We ran DFT (r2SCAN) on the (010) surface of InGa4AlSb6 (Cm) (19.6 Å film) and found that its surface energy is 0.46 J/m2.
When the (110) surface of YRhSb (F-43m) (6.9 Å film) is calculated with N12, the surface energy is 1.12 J/m2.
We ran r2SCAN+D3(BJ)+SOC on a (010)-oriented CsSnFBr2 surface (P21/m, monoclinic) (6.6-Å-thick slab) (remark: doubtful: it includes the strain energy of another functional's geometry) and found that its surface energy is 0.26 J/m2.
When the (100) surface of MgPb2SSe2 (Imm2) (10.2 Å film) is calculated with DFT (LDA) (remark: doubtful: it includes the strain energy of another functional's geometry), the surface energy is 0.72 J/m2.
We ran DFT (LDA) on a (110)-oriented WSi surface (P4/nmm, tetragonal) (11.2-Å-thick slab) (remark: doubtful: it includes the strain energy of another functional's geometry) and found that its surface energy is 2.69 J/m2.
We ran r2SCAN+SOC on the (10-10) surface of RuZn2Si (P63/mmc) (3.4 Å film) and found that its surface energy is 1.69 J/m2.
When a (100)-oriented Y3Pd2 surface (P4/mbm, tetragonal) (7.7-Å-thick slab) is calculated with HISS (remark: doubtful: it includes the strain energy of another functional's geometry), the surface energy is 1.19 J/m2.
When the (110) surface of Co7Pt3 (C2/m) (14.0 Å film) is calculated with DFT (r2SCAN), the surface energy is 2.40 J/m2.
When a (001)-oriented Eu5Pd2 surface (C2/c, monoclinic) (3.8-Å-thick slab) is calculated with DFT (r2SCAN), the surface energy is 0.69 J/m2.
When the (100) surface of Sr2Cu2ZnO2Se2 (I4/mmm) (4.0 Å film) is calculated with PET-MAD-S 1.6+D3(BJ) (machine-learned potential), the surface energy is 1.03 J/m2.
When a (11-20)-oriented Ag2Cu4Al surface (R3m, rhombohedral) (6.8-Å-thick slab) is calculated with optB88-vdW (remark: doubtful: it includes the strain energy of another functional's geometry), the surface energy is 1.34 J/m2.
We ran SCAN+rVV10 on the (010) surface of LuH2O2Cl (P21/m) (5.2 Å film) (remark: doubtful: it includes the strain energy of another functional's geometry) and found that its surface energy is 0.80 J/m2.
When a (100)-oriented NbPd4 surface (I4/m, tetragonal) (12.5-Å-thick slab) is calculated with vdW-DF3-opt2 (remark: doubtful: it includes the strain energy of another functional's geometry), the surface energy is 2.30 J/m2.
When a (110)-oriented TiW3 surface (Fm-3m, cubic) (6.7-Å-thick slab) is calculated with hybrid DFT (HSE06) (remark: doubtful: it includes the strain energy of another functional's geometry), the surface energy is 3.28 J/m2.
We ran PET-OMat-S (machine-learned potential) on a (101)-oriented Y4ZnAl surface (P4/mmm, tetragonal) (10.1-Å-thick slab) and found that its surface energy is 1.13 J/m2.
We ran BEEF-vdW on the (11-20) surface of SrMnTeO6 (P312) (5.1 Å film) (remark: doubtful: it includes the strain energy of another functional's geometry) and found that its surface energy is 1.04 J/m2.
We ran HISS on the (110) surface of ZrRuSb (F-43m) (19.9 Å film) (remark: doubtful: it includes the strain energy of another functional's geometry) and found that its surface energy is 1.44 J/m2.
We ran PET-OMat-S (machine-learned potential) on a (10-11)-oriented Co2PdNi2 surface (R-3m, rhombohedral) (4.4-Å-thick slab) and found that its surface energy is 2.09 J/m2.
We ran r2SCAN+SOC on a (100)-oriented BaRhIrSn2 surface (I-4m2, tetragonal) (6.7-Å-thick slab) and found that its surface energy is 1.07 J/m2.
When a (11-20)-oriented CoNi2Cu surface (R-3m, rhombohedral) (7.4-Å-thick slab) is calculated with r2SCAN+rVV10, the surface energy is 2.68 J/m2.
We ran PBEsol+SOC on a (10-10)-oriented MnNiSe2 surface (P-3m1, trigonal) (9.4-Å-thick slab) (remark: doubtful: it includes the strain energy of another functional's geometry) and found that its surface energy is 0.52 J/m2.
When the (100) surface of Sc4RuCo (I422) (6.3 Å film) is calculated with DFT (r2SCAN), the surface energy is 1.23 J/m2.
We ran hybrid DFT (HSE06) on a (100)-oriented CsTlCu2Cl4 surface (I222, orthorhombic) (11.1-Å-thick slab) and found that its surface energy is 0.08 J/m2.
When a (010)-oriented Pd4Cu3In2 surface (C2/m, monoclinic) (4.0-Å-thick slab) is calculated with DFT (r2SCAN), the surface energy is 1.39 J/m2.